Simulation summary

At the PBE level, RaLi$_{2}$Te$_{2}$ [I4/mmm, #139] shows a volume of 29.9 Å³/atom.
At the r2SCAN level, Ta$_{2}$ScGdB$_{6}$ [Pm, #6] shows a volume of 11.7 Å³/atom.
According to r²SCAN+U, FeRaF$_{6}$ [C2/m, #12] has a density of 5.54 g/cm³ and an energy above competing phases of -98 meV/atom.
According to r2SCAN, Fe$_{9}$Ti$_{7}$Si$_{2}$ [R$\bar{3}$m, #166] has a density of 6.22 g/cm³, an energy above competing phases of 45 meV/atom, a cohesive energy of 5.03 eV/atom and a states at Fermi level of 0.51 per eV per atom.